RPBE gives B1 scandium monosulfide (+1% biaxial strain in the (111) plane) a density of states within about 0.2 eV of the Fermi level of 0.573 states/eV per atom, a mean Fermi velocity of 6.776 10⁵ m/s, a Drude plasma energy (mean over directions) of 6.255 eV, a Drude plasma energy (in the basal plane) of 6.252 eV, a Drude plasma energy (along c) of 6.261 eV and a resistivity times mean free path, ρλ (mean over directions) of 9.095 10⁻¹⁶ Ω m².